BEEF-vdW gives Hf3Co2Ga4 in P3, No. 143 a density of states within about 0.4 eV of the Fermi level of 0.515 states/eV per atom. DFT (PBEsol) gives ZrNbN2 in P63mc a density of states within about 0.4 eV of the Fermi level of 0.367 states/eV per atom, a shear modulus (Hill average) of 157.9 GPa, a Young's modulus (Hill average) of 400.8 GPa, an elastic constant C11 of 467.1 GPa, an elastic constant C12 of 160.5 GPa and an elastic constant C13 of 209.1 GPa. hybrid DFT (HSE06) gives Ga on the Ge site (4-fold site) in Ba2AuIn4Ge3 in C222, No. 21 (1 in 9) a density of states within about 0.4 eV of the Fermi level of 0.315 states/eV per atom. r²SCAN+D3(BJ)-ATM gives a neutral Sn-on-Pt antisite defect in TaSn2Pt2Se10 in P-3m1, No. 164 (45-atom cell) a density of states within about 0.4 eV of the Fermi level of 0.180 states/eV per atom. DFT (LDA) predicts that HfTaV2Ge2 in P4mm, No. 99 has a density of states within about 0.4 eV of the Fermi level of 0.505 states/eV per atom. optB88-vdW predicts that a neutral P vacancy in LaPdGeP in P4/nmm (32-atom cell) has a density of states within about 0.4 eV of the Fermi level of 0.509 states/eV per atom. hybrid DFT (HSE06) predicts that a neutral Sr-site vacancy in Sr2AuSb in P4/mmm, No. 123 (32-atom cell) has a density of states within about 0.4 eV of the Fermi level of 0.278 states/eV per atom. DFT (PBEsol) gives CaSn2Bi2 in P21/m, No. 11 a density of states within about 0.4 eV of the Fermi level of 0.451 states/eV per atom. r²SCAN-L gives In on the Sn site in NbSnS2Se2 in P-3m1, No. 164 (1 in 4) a density of states within about 0.4 eV of the Fermi level of 0.411 states/eV per atom. OFR2 gives In on the Sn site in ζ′-Au5Sn (1 in 4) a density of states within about 0.4 eV of the Fermi level of 0.285 states/eV per atom. DFT (r2SCAN) gives a neutral Hf-on-Zn antisite defect (site 1 of 4) in HfTi3Zn8 in P3m1, No. 156 (36-atom cell) a density of states within about 0.4 eV of the Fermi level of 0.469 states/eV per atom, a spin polarisation near the Fermi level of -9.28 %, a net spin moment of the cell of 14.74 μB and a largest spin moment on one atom of 1.346 μB. DFT (LDA) predicts that a neutral Ga vacancy (site 1 of 3) in InGa3N2As2 in Pm (32-atom cell) has a density of states within about 0.4 eV of the Fermi level of 0.147 states/eV per atom. hybrid DFT (HSE06) gives Sc on the Ca site in infinite-layer CaCuO2 (1 in 8) a density of states within about 0.4 eV of the Fermi level of 0.127 states/eV per atom. AM05 predicts that Zn substituting for Ni (4-fold site) in Sr2PtNi3Ge4 in C222 (1 in 9) has a density of states within about 0.4 eV of the Fermi level of 0.540 states/eV per atom. hybrid DFT (HSE06) gives DyRh2Si2 in I4/mmm, No. 139 a density of states within about 0.4 eV of the Fermi level of 0.298 states/eV per atom, a spin polarisation near the Fermi level of 0.86 % and a largest spin moment on one atom of 5.063 μB. In experiments on DyRh2Si2 (I4/mmm), the ordered moment is 9.9 μB (for Dy, neutron diffraction). DFT (PBEsol) predicts that P on the C site in Hf2CSb in R-3m, No. 166 (1 in 7) has a density of states within about 0.4 eV of the Fermi level of 0.551 states/eV per atom. hybrid DFT (HSE06) gives Mg on the Mn site in Hf2Mn3Fe in R-3m, No. 166 (1 in 12) a density of states within about 0.4 eV of the Fermi level of 0.438 states/eV per atom, a spin polarisation near the Fermi level of -12.81 %, a net spin moment of the cell of 34.87 μB and a largest spin moment on one atom of 3.343 μB. optB88-vdW gives Hf2Cu3Ga in Fmmm, No. 69 a density of states within about 0.4 eV of the Fermi level of 0.687 states/eV per atom. hybrid DFT (HSE06) gives a neutral Ti-site vacancy (site 2 of 2) in Ti6C2NO3 in C2/m, No. 12 (36-atom cell) a density of states within about 0.4 eV of the Fermi level of 0.277 states/eV per atom. r²SCAN+SOC gives Au on the Zn site in La4Ag3Zn in P4/mmm, No. 123 (1 in 4) a density of states within about 0.4 eV of the Fermi level of 0.967 states/eV per atom. DFT (PBEsol) predicts that a neutral H interstitial in IrPt7 in Fm-3m (32-atom cell) has a density of states within about 0.4 eV of the Fermi level of 1.415 states/eV per atom. r²SCAN-L gives Li on the Cu site in SrCuGe in P4/nmm, No. 129 (1 in 8) a density of states within about 0.4 eV of the Fermi level of 0.519 states/eV per atom. rev-vdW-DF2 predicts that Pt2Si in P31m, No. 157 has a density of states within about 0.4 eV of the Fermi level of 0.220 states/eV per atom. DFT (r2SCAN) gives Mn on the Co site in Y2CoNiB2N2 in P-4m2, No. 115 (1 in 4) a density of states within about 0.4 eV of the Fermi level of 0.260 states/eV per atom. DFT (r2SCAN) gives a neutral Si-site vacancy in ScMnRuSi2 in I-4m2, No. 119 (25-atom cell) a density of states within about 0.4 eV of the Fermi level of 0.514 states/eV per atom, a spin polarisation near the Fermi level of -1.92 %, a net spin moment of the cell of 15.44 μB and a largest spin moment on one atom of 3.479 μB. DFT (r2SCAN) gives W2Mo2Si6GeC9 in Cm, No. 8 (far pair) a density of states within about 0.4 eV of the Fermi level of 0.363 states/eV per atom. HSEsol predicts that Mn8InCo15Si8 in F-43m, No. 216 has a density of states within about 0.4 eV of the Fermi level of 0.177 states/eV per atom, a spin polarisation near the Fermi level of 68.96 % and a largest spin moment on one atom of 3.571 μB. DFT (r2SCAN) gives a neutral Co-site vacancy (next to 8 Co and 4 Pd) in Co3Pd in P4/mmm, No. 123 (32-atom cell) a density of states within about 0.4 eV of the Fermi level of 0.814 states/eV per atom, a spin polarisation near the Fermi level of -64.32 %, a net spin moment of the cell of 46.55 μB and a largest spin moment on one atom of 2.101 μB. DFT (r2SCAN) predicts that a neutral P-site vacancy (6-fold site) in Sc3Ni4P4 in C2/m, No. 12 (33-atom cell) has a density of states within about 0.4 eV of the Fermi level of 0.386 states/eV per atom. hybrid DFT (HSE06) predicts that a neutral C-on-Ga antisite defect in Ti2GaC in R-3m, No. 166 (64-atom cell) has a density of states within about 0.4 eV of the Fermi level of 0.279 states/eV per atom. HISS predicts that a neutral Ga-site vacancy in Hf5IrGa2 in Fmmm, No. 69 (32-atom cell) has a density of states within about 0.4 eV of the Fermi level of 0.705 states/eV per atom. TM predicts that Cl substituting for Se (8-fold site) in Pd3Se2 in Cmcm (1 in 12) has a density of states within about 0.4 eV of the Fermi level of 0.599 states/eV per atom.